We ran transition-state theory on r2SCAN+rVV10 on the reaction Hf(NMe2)4 → C8H23HfN4* + H* (by C-H scission, on the surface's metal atoms; Hf(NMe2)4 = tetrakis(dimethylamido)hafnium) at a full inhibitor layer of butanethiol (bound by BuSH → C4H9S* + ½ H2; 5.6 per nm²) on pristine (100) surface of TiN (1.78 nm² cell, gas at 10 Pa) (remark: not checked against measurements; from a constrained structure, not a true saddle; its electronic state is in doubt; the inhibitors move aside, over an unknown barrier; the reference layer relaxed to a lower form; with estimated vibrations) and found that its Arrhenius activation energy of the reaction from the adsorbed state at 250 °C is 5.36 eV, its base-10 logarithm of the Arrhenius A factor for reaction from the adsorbed precursor state in s⁻¹ at 250 °C is 7.8 and its decadic logarithm of the rate coefficient in s⁻¹ for reaction out of the adsorbed state at 250 °C is -43.8.
We ran r2SCAN-D4//ωB97X-D3(BJ) on the gas-phase oxidative addition IrCl(CO)3 + SiH4 → IrH(SiH3)Cl(CO)3 (remark: the same calculation in ωB97M-V missed its lab check on activation energies) and found that its Δ‡H at 298 K (singlet PES, referenced to separated reactants) is 5.5 kJ/mol.
We ran ωB97M-V/SMD//B3LYP-D4 on the intermediate in the aqueous cleavage of the Ga-As bond of Ga(OH)2(H2O)-AsH2 (a cluster model of GaAs) by acid hydrolysis with H3O⁺ (1 further explicit water, etchant at 1 mol/L, hydrolysis; at this point: with the bond whole and no new group other than water on the metal) and found that its bond order (Wiberg) of the Ga–As linkage to the departing fragment is 0.71, its IAO net charge q(Ga) of the central atom is 1.24 e and its partial charge on the leaving arsenic from intrinsic atomic orbital analysis is 0.41 e.
When As at an interstitial site in orthorhombic silicon carbodiimide nitride [Aea2, no. 41] is calculated with DD-RSH-CAM, the shortest As–N separation, defect charge +3 is 1.94 angstrom, the shortest As–N separation, defect charge +2 is 1.96 angstrom, the shortest As–N separation, defect charge +1 is 1.87 angstrom, the shortest As–C separation, defect charge 0 is 1.88 angstrom, the shortest As–C separation, defect charge -1 is 1.92 angstrom and the shortest As–C separation, defect charge -2 is 1.95 angstrom.
We ran r2SCAN with HSE06 band edges on Bi on Ti's site in anatase TiO2 [I41/amd] (with the pure elements as reservoirs) (remark: not checked against measurements) and found that its defect formation energy E^f for a mid-gap Fermi level is 7.60 eV and its stable charge state q at midgap EF is 1 e.
We ran r2SCAN+rVV10 on layered hexagonal phase of GaN containing zinc at 25% and titanium at 25% of the cation sites, constrained to stay flat (stress-free, one quasi-random Ga24Zn12Ti12N48 cell) and found that its Q_Bader(Ga), mean is 1.70 e, its Q_Bader(Zn), mean is 1.15 e, its Q_Bader(Ti), mean is 2.05 e and its Q_Bader(N), mean is -1.65 e.
We ran RPBE on r2SCAN geometries on interstitial B at the extrinsic stacking fault on (111) in Cu [Fm-3m] (remark: not checked against measurements) and found that its minimum segregation energy over the fault sites (E_seg < 0 when bound) is -0.065 eV.
We ran scalar-relativistic CCSD(T) on a single gas-phase pair of neutral Ar and Cr atoms (lowest electronic state found, classical scattering by the repulsive part of the potential, by centre-of-mass energy) (remark: not checked against measurements; less sure, as one determinant describes the pair poorly) and found that its diffusion cross section at 100 eV is 3.31 Å², its diffusion cross section at 300 eV is 1.89 Å², its diffusion cross section at 1000 eV is 0.944 Å² and its diffusion cross section at 3000 eV is 0.436 Å².
When a Ga atom (with a share of the trapped electrons; neighbours O at 1.90, 1.91 and 1.93 Å; nearest metal Zn at 2.38 Å; 2.76 Å from the defect) at interstitial H (charge -1; as a hydroxyl; nearest metals Zn at 2.5 Å, Ga at 2.7 Å, Ga at 2.8 Å, Zn at 2.8 Å and In at 2.9 Å) in a-InGaZnO₄ obtained at a quenching rate of 3 K ps⁻¹ is calculated with LAK on r2SCAN geometries (remark: such values missed their lab check; a learned potential made the glass; metals trap two of the electrons, and in HSE06 such forms are almost never as stable as charge +1), the ⁷¹Ga quadrupole coupling constant (C_Q) is -20.1 MHz and the EFG asymmetry parameter η is 0.61.
When the entrance-channel complex of the gas-phase Ti(CH₃)Cl₃ + BH₃ → TiHCl₃ + BH₂CH₃ exchange reaction (singlet) is calculated with ωB97X-D3(BJ), the r_B–C (bond formed during the reaction) is 3.14 angstrom and the MBO(B–C) for the bond formed during the reaction is 0.00.
We ran PBEsol on a (001) superlattice of rutile TiO2 and GeO2 (5 and 1 cation planes in turn, stress-free, space group C2/m, the ideal rutile cell's axes a ≤ b) (remark: the same calculation in PBEsol on the r2SCAN+rVV10 structure missed its lab check) and found that its high-frequency dielectric constant along a is 6.62, its optical dielectric constant along the b axis is 6.62 and its high-frequency dielectric constant along c is 7.95.
When the aqueous cleavage of the Si-O bond of SiF3-OSi(CH3)3 (a cluster model of a silylated oxide or low-k film) by F⁻ (3 further explicit waters, etchant at 1 mol/L, associative path) is calculated with ωB97M-V/SMD//B3LYP-D4 (remark: this method missed its lab check), the ΔE_elec of the first intermediate (adduct) vs. separated reactants is -91.6 kJ/mol, the TS2 electronic energy referenced to the free reactants (Si-O bond-forming step) is -73.6 kJ/mol, the INT2 (adduct) electronic energy relative to infinitely separated reactants is -95.8 kJ/mol, the electronic energy change from the separate reactants to transition state 3 (3 hydrogen transfers) is -47.0 kJ/mol, the electronic energy of INT3 (adduct) relative to the separated reactants is -83.4 kJ/mol and the ΔE_elec of TS4 (Si–O cleavage) vs. separated reactants is -66.8 kJ/mol.
When the reaction TaCl5 → TaCl4* + Cl* at a full inhibitor layer of aniline (bound by aniline → C6H6N* + ½ H2; 2.6 per nm²), less one molecule per cell, on clean Mo(110) (1.54 nm² cell) is calculated with r2SCAN+rVV10 (remark: not checked against measurements), the energy of the transition state with respect to the separated reactants is -3.15 eV, the reaction barrier from the adsorbed state is 0.73 eV and the ΔE, separated reactants → adsorbed products is -3.45 eV.
We ran HSE06 on a La substitutional on Hf in monoclinic hafnium dioxide [P2₁/c, no. 14] (net spin 2 μB at charge +1 and 1 μB at charge 0) (remark: the same atoms are lower as another defect; from an extrapolated curve; such barriers missed their lab check, and real ones can be far lower) and found that its classical e⁻ capture barrier (CCD curve crossing, q_initial = +1) is 2.48 eV.
When the reaction O-H* + SiMe3(NMe2) → O-SiMe3* + HNMe2 (SiMe3(NMe2) = (dimethylamino)trimethylsilane) on La₂O₃(0001) (hexagonal, hydroxylated, 10.0 OH/nm²) (1.20 nm² cell) is calculated with r2SCAN+rVV10 (remark: the slab has a lower form; the surface has many forms, and lower ones may exist), the partial charge of the reacting O atom at the transition state from Bader analysis is -1.48 e, the partial charge of the reacting H atom at the transition state from Bader analysis is 0.59 e, the partial charge of the reacting Si atom at the transition state from Bader analysis is 3.02 e and the partial charge of the reacting N atom at the transition state from Bader analysis is -1.30 e.
We ran PBE0-D3(BJ)/SMD//B3LYP-D4 on aqueous Si-N acid hydrolysis of Si(NH₂)F₂-NHSiH₃ (SiN cluster model) with H₃O⁺ (3 further explicit waters, etchant at 1 mol/L, associative path) (remark: this method missed its lab check) and found that its Gibbs free energy of association of the separated reactants into the reactant complex at 25 °C is 24.3 kJ/mol, its ΔG‡(TS1) vs. separated reactants (Si–O formation, 25 °C) is 38.4 kJ/mol, its Gibbs free energy of the first intermediate (adduct) relative to the separated reactants at 25 °C is -10.6 kJ/mol, its G_rel of intermediate 2 (adduct, 25 °C, reference: reactants at infinite separation) is -14.3 kJ/mol, its relative free energy of TS3 (2 H transfers, 25 °C, isolated reactants = 0) is -8.3 kJ/mol and its free energy of adduct intermediate IM3 with respect to the isolated reactants at 25 °C is -34.8 kJ/mol.
We ran LAK with a full core hole on r2SCAN geometries on an O atom (neighbours Ga at 1.83 Å (which has 4 O), Zn at 1.89 Å (4 O), Zn at 1.95 Å (4 O)) in a-InGaZnO (In:Ga:Zn = 1:3:6) (defect-free, quenched sample 2, 1 eV broadening, energy scale calibrated to ZnO's measured peak) (remark: not checked against measurements; a learned potential made the glass) and found that its O K-edge XANES peak height (absolute cross section, peak 1 of 3) is 0.89 Mb, its O K-edge XAS peak cross-section (peak 2 of 3) is 0.98 Mb and its O K-edge XANES intensity at the top of peak 3 of 3 (as a cross section) is 0.45 Mb.
When a Zn atom (bonded to 4 O; 3.98 Å from the defect) at an O vacancy holding one H (charge +1; as H on metal; the missing O was bonded to 1 In, 1 Ga and 2 Zn; nearest metals Zn at 2.0 Å, Zn at 2.0 Å, Ga at 2.2 Å, In at 2.9 Å and Zn at 3.1 Å) in a-InGaZnO (In:Ga:Zn = 2:1:2) is calculated with HSE06 on r2SCAN geometries (remark: such values missed their lab check; a learned potential made the glass; includes a lasting rearrangement of the glass), the ⁶⁷Zn quadrupole coupling constant (C_Q) is -17.4 MHz.
We ran r2SCAN on am-W₄N (without spin) (remark: a learned potential made the glass) and found that its average net Bader charge of N is -1.56 e and its average net Bader charge of W is 0.39 e.
We ran RPBE//rev-vdW-DF2 on the dissociation of adsorbed Al(CH₃CH(CH₂)CH₃)(CH₃O) into adsorbed Al(CH₃CH(CH₂)CH₃) and CH₃O on Al-terminated Al₃Ta(110) and found that its forward activation barrier from the adsorbed reactant is 0.84 eV.
When the step along [001] on the (110) surface of RuAl [Pm-3m] (unreconstructed, one layer high, from the vicinal (210) surface with terraces 6.3 Å wide, second lowest-energy edge termination in PBEsol at midway chemical potentials, whose least coordinated atom is Ru with 8 neighbours, with 0.5 fewer Al atoms per period than the crystal and its terraces would have, for the Al atom with 13 neighbours within 3.09 Å) is calculated with PBEsol, the outward displacement from the bulk position normal to the vicinal surface is -0.14 angstrom and the average bond length change relative to bulk is -1.5 %.
We ran r2SCAN on interstitial H next to interstitial H in HfSiO4 [I41/amd] (charge 0, atom: O with 1 Si at 1.63 Å and 2 Hf at 2.14 to 2.24 Å, 2.2 Å from the defect) and found that its ground-state Bader charge of O is -1.48 e and its Bader charge difference Δq of O (defective minus pristine crystal) is 0.00 e.
We ran ωB97M-V//ωB97X-D3(BJ) on dissociative electron attachment to gas-phase Zn(NH₂) giving NH₂⁻ and Zn (remark: not checked against measurements) and found that its thermodynamic energy threshold E_thr at 0 K is 0.34 eV.
We ran rev-vdW-DF2 on a parallel H-MoTe₂ bilayer switching from AbA BcB to AbA CaC stacking by interlayer sliding (at +2% biaxial strain, sites lettered from the bottom, anions in capitals) (remark: not checked against measurements; sensitive to the choice of valence shells) and found that its FK-model line energy of a shear stacking boundary is 0.888 eV/nm, its tensile domain wall energy γDW from the Frenkel-Kontorova model is 1.436 eV/nm and its Frenkel–Kontorova width of a tensile-type domain wall is 4.76 nm.
When Ta(NH₂)I₂* on the N-terminated ε-TaN(101̄1) surface is calculated with rev-vdW-DF2 (remark: some starts fell apart, so it may be short-lived), the N–H bond distance in the adsorbate is 1.03 angstrom.
When one Xe atom in SiO₂ glass with six Si atoms per OH group (represented by Si₃₆O₇₅H₆) (at one cell's lowest site, centred 3.08 Å from the nearest atom of the undisturbed glass, closest contact Xe to O 3.21 Å, at rest) is calculated with r2SCAN+rVV10 (remark: the glass is a bond-switching model), the Bader charge on Xe is 0.05 e, the largest single-atom displacement of the glass network is 0.28 angstrom and the energy cost of deforming the glass is 0.09 eV.
We ran PBEsol ΔSCF on r2SCAN geometries on a complex of a C substitutional on N and a C substitutional on N in β-silicon nitride [P6₃/m, no. 176] (charge 0, on the N site with 3 Si at 1.73 Å, atom: C with 1 C at 1.70 Å and 3 Si at 1.88 Å, part of the defect) (remark: such values missed their lab check) and found that its ΔEB(C 1s) relative to C_Si (q = 0) is -5.64 eV.
We ran B2GP-PLYP-D3(BJ)//ωB97X-D3(BJ) on the gas-phase dissociative electron attachment e⁻ + WOCl4(NHMe2) → WOCl4⁻ + HNMe2 (remark: not checked against measurements) and found that its thermodynamic energy threshold E_thr at 0 K is -2.34 eV.
We ran vdW-DF2 on imidazole adsorbed on bare β-Mo2N(001) (coverage 0.69 per nm², intact) (remark: the same calculation in r2SCAN+rVV10 missed its lab check; the surface is metastable, as it has a lower form) and found that its adsorbate binding energy Eb (more negative = stronger binding) is -1.04 eV.
When the gas-phase dissociative electron attachment e⁻ + SiF4(py) → SiF4⁻ + pyridine (py: pyridine) is calculated with PBE0-D3(BJ)//ωB97X-D3(BJ) (remark: not checked against measurements), the thermodynamic energy threshold E_thr at 0 K is 0.63 eV.
We ran r2SCAN+rVV10 on tetragonal (P4mm) KNbO₃(001) sandwiched between short-circuited Al(001) electrodes (16 cation planes thick, ending in NbO2 below and KO above, fcc Al strained to fit the film, abrupt single-domain model, polarized toward the top interface) (remark: not checked against measurements; an electrode reconstructed; sensitive to the k-mesh; carriers spilled into the film in r2SCAN+rVV10, so barriers and fields reflect a pinned band edge, not the interface) and found that its normal component of the electric field within the film (negative if directed against the polarisation) is 0.3 MV/cm.
When Ge at an interstitial site in c-silicon (charge +1, spin 1/2, about C3v symmetry, nucleus: Si with 4 Si at 2.35 to 2.41 Å, 2.97 Å from the atom with the most spin, mean of 3 alike) is calculated with r2SCAN on HSE06 geometries (remark: this charge is never the stable one; probably depends on the cell's size; the isotropic part lacks core polarization), the ²⁹Si Fermi contact term is -12.3 MHz and the A_dip(²⁹Si) (A∥ = A_iso + 2A_dip) is -1.08 MHz.